## Rb2CoO3(110) slab (space group Cmce, orthorhombic), 7.8 Å thick film
PBEsol results
remark: not the ground state
VBM depth below vacuum: 3.34 eV

## HfTaSi2C4(11-20) slab (space group P3m1, trigonal), 6.5 Å thick film
rMS-RPBEl results
VBM depth below vacuum: 3.68 eV

## MnTeMoO6, 2D form
r²SCAN+rVV10 results
VBM depth below vacuum: 6.37 eV

## Cs2NaTiCl6 (space group Fm-3m), (110) surface, 10.9 Å film
HSE06 results
VBM depth below vacuum: 5.90 eV

## Mo2SSe2Te, Sb substituting for Te (SbTe) in a sheet, doped with 12.5% antimony
HSE06 results
remark: doubtful
VBM depth below vacuum: 5.68 eV

## FrTl2Cl3(100) slab (space group I4/mmm, tetragonal), 9.4 Å thick film
N12-SX results
VBM depth below vacuum: 5.85 eV

## SnGe2Se2Te(110) slab (space group Cmc21, orthorhombic), 5.7 Å thick film
LDA results
VBM depth below vacuum: 4.72 eV

## Ge3O4, (010) film, about 12 Å thick
HISS results
VBM depth below vacuum: 6.71 eV

## In2AlPSb2 (space group I-4m2), (100) surface, 6.6 Å film
r2SCAN results
VBM depth below vacuum: 4.91 eV

## Ga2NP(010) slab (space group Cm, monoclinic), 5.3 Å thick film
PBEsol results
VBM depth below vacuum: 5.37 eV

## CdCo2F6(11-20) slab (space group P-31m, trigonal), 10.3 Å thick film
r2SCAN results
VBM depth below vacuum: 6.14 eV

## Zr2Pt3Se10 (space group C2/m, monoclinic), 2D form, 2-layer
HSEsol+SOC results
VBM depth below vacuum: 5.64 eV

## β-PbO2 (space group P42/mnm), (001) surface, 6.8 Å film
optPBE-vdW results
VBM depth below vacuum: 6.99 eV

## WMoS2Te2, 2D form
LDA results
remark: doubtful
VBM depth below vacuum: 4.58 eV

## RbLuO2(11-20) slab (space group P63/mmc, hexagonal), 5.1 Å thick film
BEEF-vdW results
VBM depth below vacuum: 3.09 eV

## GaAl3P3As, (11-20)-cut slab, ~10 Å thick, indexed on the ordered crystal's axes, outermost As replaced by N
LDA results
VBM depth below vacuum: 5.72 eV

## SrIn2N2(11-20) slab (space group P63/mmc, hexagonal), 7.0 Å thick film
PBEsol results
VBM depth below vacuum: 3.38 eV

## GdS2(001) slab (space group P21/c, monoclinic), 11.6 Å thick film
HISS results
VBM depth below vacuum: 5.91 eV

## Mn2GeI6, neutral antisite Mn on the Ge sublattice (MnGe) in a sheet, 36-atom supercell
PBEsol results
remark: not the ground state
VBM depth below vacuum: 5.43 eV

## Pb5SSe2Te2(010) slab (space group I4mm, tetragonal), 9.3 Å thick film
LDA results
VBM depth below vacuum: 4.78 eV

## Sn3Se4(110) slab (space group C2/m, monoclinic), 7.6 Å thick film
PBEsol results
VBM depth below vacuum: 4.92 eV

## Ba2HgAsSb(010) slab (space group P21/m, monoclinic), 14.1 Å thick film
HSE12s results
VBM depth below vacuum: 4.04 eV

## RbBS3(001) slab (space group P21/c, monoclinic), 8.4 Å thick film
r2SCAN results
VBM depth below vacuum: 4.93 eV

## Ba2GaSnAs (space group P21/m), (010) surface, 9.2 Å film
WC results
VBM depth below vacuum: 2.72 eV